First-principles data

When NbWIr₆ (P-6m2) (superlattice with 1/1 periodicity) is calculated with HSE06, the computed electronic band gap is 0.00 eV.

When Li3AgH4S4 (P2) is calculated with PBEsol, the hole effective mass (harmonic mean over directions) is 0.935 m_0, the Voigt–Reuss–Hill shear modulus is 4.94 GPa, the Young's modulus (Voigt–Reuss–Hill average) is 13.88 GPa, the highest Γ-point phonon frequency of the simulation cell is 2542 cm⁻¹, the VRH Poisson's ratio is 0.406 and the longitudinal wave velocity of the polycrystalline aggregate is 3.659 km/s.

We ran r2SCAN on FeCoPd₃ (R3m) and found that its net magnetization is 1.19 μB/atom.

When rock-salt ZrC (Fm-3m) is calculated with r²SCAN+rVV10, the computed electronic band gap is 0.00 eV.

When antiperovskite Sc₃InC is calculated with mBEEF (remark: doubtful: it includes the strain energy of another functional's geometry), the ΔE_f is -0.80 eV per atom.

We ran LAK on a 2D sheet of CrSCl (bilayer, one layer rotated by 180°, Cl directly above Cr) (remark: doubtful) and found that its IP is 7.21 eV.

When VCuIn (P4/nmm) is calculated with PET-OMat-S (machine-learned potential), the Voigt–Reuss–Hill shear modulus is 55.81 GPa, the Young's modulus (Voigt–Reuss–Hill average) is 144.0 GPa, the c11 is 165.8 GPa, the c12 is 102.7 GPa, the c13 is 81.47 GPa and the c33 is 168.1 GPa.

We ran PET-MAD-S 1.6 (machine-learned potential) on Re₂S₂TeSe (P-4m2) (superlattice with 2/2 periodicity) and found that its atomic volume is 20.1 Å^3/atom.

When ZrRu2Si2 (I4/mmm) is calculated with HSE06, the ΔE_f is -0.97 eV per atom.

When Y₂MnRh₂ (Immm) is calculated with PBEsol+DMFT, the largest lasting magnetic moment of any d shell in the paramagnetic regime is 3.789 Bohr magnetons and the largest instantaneous d-shell magnetic moment is 3.904 Bohr magnetons.

We ran revTPSS on TaVPd (P4mm) (superlattice with 1/1 periodicity) and found that its atomic volume is 15.2 Å^3/atom.

We ran r2SCAN on Zr₂Ti₂Mn₃Rh (P4mm) (superlattice with 2/2 periodicity) (remark: doubtful) and found that its ΔE_f is -0.29 eV per atom.

We ran PBEsol on VWO₄ (P2₁/m) (superlattice with 4/4 periodicity) and found that its net magnetization is 0.20 μB/atom.

When CoSnPb (P4/nbm) (superlattice with 2/2 periodicity) is calculated with SevenNet-0 (machine-learned potential), the atomic volume is 20.1 Å^3/atom.

When Co₄Ag (R-3m) is calculated with PBEsol, the net magnetization is 1.33 μB/atom.

We ran r2SCAN on Zr₈Rh₂CuAg (Pmmm) (superlattice with 1/1 periodicity) and found that its average bond length from Ag to its 8 closest atoms is 2.909 Å.

We ran r2SCAN on In₂N (P6₃mc) and found that its DOS within ~0.4 eV of E_F is 0.230 states/eV per atom.

When B2AsP (P-4m2) (4 + 4 superlattice) is calculated with r2SCAN, the hole effective mass (harmonic mean over directions) is 0.264 m_0 and the median optical transition energy is 6.230 eV.

When Mg₃Cd₃SeSTe₄ (Cm) (superlattice with 2/2 periodicity) is calculated with PBEsol, the atomic volume is 30.4 Å^3/atom.

We ran HSE06 on cubic perovskite SrSiO₃ and found that its median optical transition energy is 13.70 eV.

When MgHgS₂ (I-42d) is calculated with HSE06, the ΔE_f is -0.88 eV per atom.

When MoWFe₂Pt₄ (P4/mmm) (superlattice with 1/1 periodicity) is calculated with LDA, the atomic volume is 13.9 Å^3/atom.

We ran LDA on BaSr₃In₄As₄ (I4mm) and found that its DOS within ~0.4 eV of E_F is 0.325 states/eV per atom.

We ran HSE06 on BaSrCaMgCd₂Sb₂As₂ (Cm) (superlattice with 1/1 periodicity) and found that its computed electronic band gap is 0.84 eV.